Calculated properties

Compound & Case & Theory & Remark & Result \\
\hline
Ga–In pair (neutral atoms, isolated) & lowest electronic state found, positive if the In end is positive & scalar-relativistic r2SCAN & - & electric dipole moment at an internuclear distance of 2.2 Å 0.43 D; electric dipole moment at an internuclear distance of 2.4 Å 0.48 D \\
bare monoclinic-phase HfO₂ (-111) substrate & surface Hf atom (bonded to 5 O, and to F of the adsorbate; 1.2 Å below the adsorbate-free surface's top heavy atom) beside reacted ClF3 (split into ClF (on O) and 2 × F (on Hf)), coverage 0.76 per nm² & r2SCAN ΔSCF on r2SCAN+rVV10 geometries & its lab check passed, but had no case like this; other products may be lower; less sure for a transition metal in a compound & Hf 4f7/2 core-level shift with respect to the substrate line 0.36 eV; initial-state Hf 4f7/2 chemical shift referenced to the substrate signal 0.17 eV; final-state term of ΔEB(Hf 4f7/2) relative to the substrate peak 0.19 eV \\
the gas-phase reaction BH2(NEt2) → BH2 + NEt2 & - & ωB97M(2)//PBE0-D3(BJ) & not checked against measurements & bond-breaking enthalpy at 298 K 554.5 kJ mol⁻¹ \\
hydroxylated α-Al2O3(0001), with 15.3 bridging OH per nm² & gain peak (mostly the O-H stretch of hydrogen-bonded OH bonded to two Al and Hf; the lower in wavenumber of 2 such) in the infrared difference spectrum (after less before, reacting groups only, field normal to the surface, 20 cm-1 line width) of the step O-HfCl3* + H2O → O-HfCl2(OH)* + HCl (earlier: HfCl4 binds at O-H and loses Cl as HCl), 1.4 nm² cell & r2SCAN+rVV10 & such values missed their lab check in r2SCAN+rVV10; the product may have lower forms & harmonic wavenumber 3383 1/cm \\
gas-phase dissociation SnF4(CO)⁺ (in loosely held pieces) → SnF4 + CO⁺ & - & ωB97M-V//ωB97X-D3(BJ) & not checked against measurements; DFT may falsely share the charge between the ion's pieces & ΔE of dissociation at 0 K 2.09 eV \\
interstitial hydrogen near the GeO₂/Ge(001) heterointerface & 3.7 Å into the amorphous GeO2 from interface 1, bonded to 1 O at charge +1, bonded to 1 O at charge -1 & r2SCAN & one site in one model; one charge is only metastable; the H stays a proton, with its electrons on the stack's own atoms; the same calculation in HSE06 missed its lab check & Et − Ev (+1/0), Ge 0.34 eV; Et − Ev (0/-1), Ge 0.50 eV \\
monoclinic (P21/c) Hf0.5Zr0.5O2 with Y on 6.25% of the cation sites and compensating vacancies on 1.56% of the O sites & clamped to the polar phase's (001) plane at -1% biaxial strain, in its own lowest orientation, one quasi-random Hf15Zr15Y2O63 cell & HSE06 on r2SCAN+rVV10 geometries & not checked against measurements & computed band-gap energy (counting any defect levels) 5.30 eV \\
amorphous mixed oxide of indium, gallium and zinc in the atomic proportions 2:1:2 & Ga atom (bonded to 4 O at 1.80 to 1.86 Å), defect-free, quenched sample 1 & LAK on r2SCAN geometries & such values missed their lab check; a learned potential made the glass & ⁷¹Ga quadrupole coupling C_Q (eQV_zz/h) 17.7 MHz \\
gaseous SiMe2(NHtBu) & name: (tert-butylamido)dimethylsilicon & PBE0-D3(BJ)//ωB97X-D3(BJ) & not checked against measurements & vertical ionization energy 6.53 eV; IE_ad 5.44 eV; vertical electron affinity (VEA) 0.13 eV; EA_adiab 0.72 eV; anion vertical electron detachment energy (VEDE) 1.49 eV \\
the reaction CH2CH* → CH2* + CH* on Ru/Si-terminated CsCl-type RuSi(110) & - & harmonic transition-state theory on RPBE//rev-vdW-DF2 & - & log10(kf/s⁻¹) at 200 °C -3.8; log10(kf/s⁻¹) at 300 °C -0.9; log10(kf/s⁻¹) at 400 °C 1.2; log₁₀(k_−1/s⁻¹), reverse step, per site with θ = 1 for each reacting adsorbate, T = 300 °C 7.7 \\
Mg–Cl pair (neutral atoms, isolated) & lowest electronic state found, positive if the Cl end is positive & scalar-relativistic r2SCAN & - & electric dipole moment at an internuclear distance of 0.9 Å 1.18 D; electric dipole moment at an internuclear distance of 1 Å 1.14 D; electric dipole moment at an internuclear distance of 1.1 Å 0.75 D; electric dipole moment at an internuclear distance of 1.2 Å 0.23 D; electric dipole moment at an internuclear distance of 1.3 Å -0.15 D; electric dipole moment at an internuclear distance of 1.4 Å -0.40 D \\
non-crystalline SiO₂ with 4.1 surface OH groups per square nanometer & pentakis(dimethylamido)tantalum adsorbed on a full inhibitor layer of acetic acid (bound by AcOH + OH* → C2H3O2* + H2O; 3.4 per nm²), 1.45 nm² cell & optB88-vdW//r2SCAN+rVV10 & not checked against measurements; one patch of a glass that a learned potential made; the slab has a lower form & energy change on adsorption of the intact molecule (negative if bound) -1.04 eV \\